Calculated properties

RPBE//rev-vdW-DF2 gives surface-bound PF on silicon-terminated NiSi2(111) (remark: the same calculation in rev-vdW-DF2 missed its lab check) a formation energy relative to HF(g), PH3(g) and H2(g) of -0.07 eV.
rev-vdW-DF2 predicts that SiFI on the mixed nickel/silicon-terminated NiSi (111) surface (remark: this method missed its lab check; the surface itself rearranges; an adsorbate has partly split) has a formation energy with HF(g), SiH4(g), HI(g) and H2(g) as reference species of -3.03 eV.
r²SCAN+rVV10//rev-vdW-DF2 predicts that CH2OH adsorbed on the Rh (111) facet (remark: the same calculation in rev-vdW-DF2 missed its lab check; the slab's lower magnetic state isn't used) has a formation energy relative to CH4(g), H2O(g) and H2(g) of 0.87 eV.
DFT-HSE06 gives one N atom replacing one O atom in a-InGaZnO4 at a reduced density of 5.53 g/cm³ (site average, EF at the conduction-band edge, referenced to ½N2 and ½O2) (remark: a learned potential made the glass; not checked against measurements, and a related check on crystals missed) a formation energy of the defect in the +1 charge state of 5.49 eV and a formation energy of the defect in the -1 charge state of 3.77 eV.
RPBE//rev-vdW-DF2 gives surface-bound Ta(CH3)Cl on aluminum-terminated Al3Ta(110) (remark: the same calculation in rev-vdW-DF2 missed its lab check) a formation energy referenced to solid Ta and gas-phase CH4, HCl and H2 of 0.19 eV.
rev-vdW-DF2 gives CHNH2 adsorbed on the Mo (321) facet (remark: this method missed its lab check) a formation energy relative to CH4(g), NH3(g) and H2(g) of 0.36 eV.
r²SCAN+rVV10//rev-vdW-DF2 predicts that Pt(cod) adsorbed on Si-terminated PtSi(011) (axes b < a < c) (cod: 1,5-cyclooctadiene) (remark: the same calculation in rev-vdW-DF2 missed its lab check) has a formation energy, ΔE_form, using solid Pt, CH4 gas and H2 gas as references of 6.84 eV.
HISS predicts that interstitial O in amorphous In-Ga-Zn oxide (In:Ga:Zn = 10:1:1) (at a site where it rests at charge 0 as a peroxide ion, with O bonded to In at 2.23 Å, In at 2.25 Å, and O bonded to Zn at 1.97 Å, In at 2.26 Å, In at 2.41 Å, Fermi level at the conduction band minimum, against ½O2) (remark: a learned potential made the glass; not checked against measurements, and a related check on crystals missed; a single hole may be bound too weakly; one site in one model) has a formation energy of the defect in the -1 charge state of 0.34 eV.
DFT-r2SCAN gives (O2)_i in amorphous In–Ga–Zn–O (In:Ga:Zn = 5:1:3) (at a site beside a void where it rests at charge 0 as a triplet O2 molecule, with O bonded to Zn at 2.47 Å, In at 2.64 Å, and O bonded to Zn at 2.40 Å, Fermi level at the conduction band minimum, against O2 gas) (remark: a learned potential made the glass; not checked against measurements, and a related check on crystals missed; without dispersion; one site in one model; includes a lasting rearrangement of the glass) a formation energy of the defect in the -1 charge state of 0.48 eV.
HISS gives H interstitial near the Si(110) interface with SiO2 (0.0 Å into the Si from interface 2, bonded to 1 O at charge +1, bonded to 1 Si at charge -1, Fermi level at the VBM of Si, against H2 molecules) (remark: one site in one model; not checked against measurements) a formation energy, charge state 0 of 1.51 eV and a formation energy, charge state -1 of 2.35 eV.
optB88-vdW//rev-vdW-DF2 gives C2 on Ru(0001) with 13.8 preadsorbed O atoms per nm² (slab cell with a surface area of 1.02 nm²) (remark: the same calculation in rev-vdW-DF2 missed its lab check on clean surfaces) an E_f (vs. CH4(g), H2(g)) of 6.77 eV and an E_ads − E_ads(clean surface), positive if weaker of 3.73 eV.
optB88-vdW//rev-vdW-DF2 gives SiClN(CH3)2 adsorbate on Ru/Si-terminated RuSi(110) in the CsCl structure (remark: the same calculation in rev-vdW-DF2 missed its lab check) a formation energy with gas-phase CH4, NH3, SiH4, HCl and H2 molecules as reference of -1.02 eV.
DD-PBE0 predicts that the Cl_O defect in a-In-Ga-Zn-O with a cation ratio of In:Ga:Zn = 5:1:6 (O site, pre-defect bonds 1.90/1.93 Å to Zn and 2.09 Å to In, EF = EC, vs. ½Cl2 and ½O2) (remark: a learned potential made the glass; not checked against measurements; one site in one model; the ion has left its site, so it's more like an interstitial near a neutral vacancy; includes a lasting rearrangement of the glass) has a formation energy of the defect in the -1 charge state of 3.00 eV.
RPBE//rev-vdW-DF2 gives Al(CH3)2 adsorbed on Al/Sc-terminated Al3Sc(111) (remark: the same calculation in rev-vdW-DF2 missed its lab check) a formation energy, ΔE_form, using solid Al, CH4 gas and H2 gas as references of 0.91 eV.
HISS predicts that an O vacancy near the interface of amorphous HfO2 on amorphous In3GaZn2O8 (5.0 Å into the amorphous In3GaZn2O8 from interface 1, at a site bonded to 3 Ga + 1 Zn, Fermi level at the VBM of amorphous In3GaZn2O8, against O2 molecules) (remark: one site in one model; the defect moves or rebonds away from this site; a lower structure may be missing; not checked against measurements) has a formation energy, charge state +2 of -3.21 eV.
HISS predicts that F interstitial in amorphous In-Ga-Zn-O (In:Ga:Zn = 1:1:4) (fluoride when the charge is -1, F bridging Zn, Zn and In at 2.02, 2.07 and 2.23 Å respectively, Fermi level at the CB minimum, μ_F taken from ½F2) (remark: a learned potential made the glass; not checked against measurements; one site in one model) has a formation energy of the defect in the -1 charge state of -3.68 eV.
r²SCAN+rVV10//rev-vdW-DF2 gives SiH adsorbed on the Si-terminated TiSi(210) surface (b < c < a) (remark: the same calculation in rev-vdW-DF2 missed its lab check) an E_f (vs. SiH4(g), H2(g)) of -0.03 eV.
r²SCAN+rVV10//rev-vdW-DF2 predicts that AlClI3 on the mixed aluminum/iridium-terminated IrAl (110) surface (remark: the same calculation in rev-vdW-DF2 missed its lab check; a bond is so stretched that an adsorbate may be little more than its pieces; some starts fell apart, so it may be short-lived) has a formation energy referenced to solid Al and gas-phase HCl, HI and H2 of -7.91 eV.
DFT-r2SCAN gives interstitial H near the interface of amorphous HfO2 on amorphous InGaZnO4 (5.8 Å into the amorphous InGaZnO4 from interface 2, bonded to 1 O at charge +1, bonded to 1 O at charge -1, Fermi level at the VBM of amorphous InGaZnO4, against H2 molecules) (remark: one site in one model; not checked against measurements) a formation energy, charge state +1 of -2.61 eV.
optB88-vdW//rev-vdW-DF2 predicts that Al(N(CH3)2)3Cl adsorbed on Al/Co-terminated CoAl(110) (remark: the same calculation in rev-vdW-DF2 missed its lab check) has a formation energy (reference states: Al(s), CH4(g), NH3(g), HCl(g), H2(g)) of 0.97 eV.
RPBE//rev-vdW-DF2 predicts that cyclo[CCHCHCHCH] adsorbed on Si-terminated NbSi2(10-12) (remark: the same calculation in rev-vdW-DF2 missed its lab check; the surface itself rearranges) has an E_f (vs. CH4(g), H2(g)) of 6.61 eV.
DFT-r2SCAN predicts that substitutional N on the O site in amorphous In-Ga-O (In:Ga = 2:1) (O site, pre-defect bonds 1.92/1.94 Å to Ga and 2.06 Å to In, EF = EC, vs. ½N2 and ½O2) (remark: a learned potential made the glass; not checked against measurements, and a related check on crystals missed; a single hole may be bound too weakly; one site in one model) has a formation energy of the defect in the 0 charge state of 4.15 eV.
RPBE//rev-vdW-DF2 predicts that surface-bound CH2OH on silicon-terminated Mo3Si(110) (remark: the same calculation in rev-vdW-DF2 missed its lab check) has a formation energy relative to CH4(g), H2O(g) and H2(g) of 1.60 eV.
DD-PBE0 gives substitutional N on the O site in amorphous In-Zn-O (In:Zn = 1:1) (O site with Zn–O = 1.93 Å and In–O = 2.11, 2.13, 2.62 Å before defect formation, EF = E_CBM, chemical potentials from ½N2 and ½O2) (remark: a learned potential made the glass; not checked against measurements, and a related check on crystals missed; one site in one model) a formation energy of the defect in the +1 charge state of 5.57 eV and a formation energy of the defect in the -1 charge state of 3.76 eV.